Simulation summary

formula  symmetry  system  method  remark  result  observed
Ca3ZnAl  Cmcm  (010) surface  r2SCAN+rVV10  -  surface energy σ 0.5 J m⁻²  -
NbAs (niobium monoarsenide)  I41md, #109  -  r2SCAN+rVV10  only rough, in a semimetal  ratio of the second-largest to the largest principal plasma energy 1  -
chalcopyrite zinc silicon diarsenide  -  temperature: 300, grain: 20  DFT-PBEsol  -  phonon thermal conductivity κ_ph in the best heat-conducting direction at 300 K (Boltzmann transport, PBEsol functional) 20.04 W/m-K; average κ_L at 300 K without isotope scattering (PBEsol, phonon BTE) 19.80 W/m-K; 4ph share of the total scattering rate of heat-carrying phonons in a PBEsol phonon BTE calculation at 300 K 13.0 %; Λ_50 (PBEsol phonon BTE, 300 K) 277.1 nm; phonon thermal conductivity in the a direction at 300 K from the BTE with PBEsol force constants 20.04 W/m-K; κ_L along b at 300 K (BTE, PBEsol) 20.04 W/m-K  thermal conductivity 14 W/(m K) (298 K)
yttrium gallium telluride (Y4GaTe3)  P2/c, #13  -  r2SCAN+rVV10, from the optical spectrum  -  plasma frequency ω_p of the free electrons 2.99 eV  -
Lu2TeO6  P42/mnm  -  DFT-r2SCAN  -  ρ 8.12 g/cm3; decomposition energy ΔE_d (compound minus competing phases) 46 meV per atom; cohesive energy (E_coh) 5.81 eV atom⁻¹  -
BiSb4Te7  P-3m1, #164  -  optB86b-vdW  -  ρ 6.72 g/cm3; decomposition energy ΔE_d (compound minus competing phases) 36 meV per atom; density of states at the Fermi level 0.54 per eV per atom  -
calcium tin oxide (Ca9Sn3O2)  P-3m1, #164  -  phonons at Γ and the response to a field (r2SCAN)  -  static dielectric constant used in AMSET 29.6; ħω_po 24 meV  -
zirconium selenide (Zr2Se3)  C2/m, #12  (001) slab  DFT-r2SCAN  -  work function φ 3.4 eV  -